{"compound": "Zr5Pb3Si", "space_group": "P63/mcm, hexagonal", "method": "r²SCAN", "mean on site force constant (Zr) [N/m]": 136, "mean on site force constant (Pb) [N/m]": 134, "mean on site force constant (Si) [N/m]": 166}
{"compound": "NaHSeO4", "space_group": "P21/c", "method": "r²SCAN", "mean on site force constant (Na) [N/m]": 45, "mean on site force constant (H) [N/m]": 222, "mean on site force constant (Se) [N/m]": 969, "mean on site force constant (O) [N/m]": 306}
{"compound": "YIrGe2", "space_group": "Immm, orthorhombic", "method": "r²SCAN", "mean on site force constant (Y) [N/m]": 104, "mean on site force constant (Ir) [N/m]": 216, "mean on site force constant (Ge) [N/m]": 157}
{"compound": "BaAlGe", "space_group": "P-6m2", "method": "r²SCAN", "mean on site force constant (Ba) [N/m]": 59, "mean on site force constant (Al) [N/m]": 100, "mean on site force constant (Ge) [N/m]": 103}